Calculated properties

formula, case, method, remark, ionisation energy [eV]
Mo2S3Se, sheet, vdW-DF-cx, doubtful, 5.67
GeS, "freestanding sheet, on the lattice of GeSe", DFT-PBEsol, -, 5.12
MoO₃, "freestanding sheet, +2% biaxial strain in its plane", DFT-PBEsol, -, 8.61
WS₂, "freestanding sheet, +0.75% biaxial strain in its plane", DFT-HSE06, -, 6.08